Computed values

With PW6B95-D3(BJ)//ωB97X-D3(BJ), we obtain for the gas-phase protolysis Co(tmeda)Cl2 + (CH3)3CNH2 → Co((CH3)3CNH)(tmeda)Cl + HCl (tmeda: tetramethylethylenediamine) (remark: the same calculation in ωB97M-V missed its lab check on transition metals' reaction enthalpies) an enthalpy change from reactants to products at 298 K of 128.5 kJ/mol.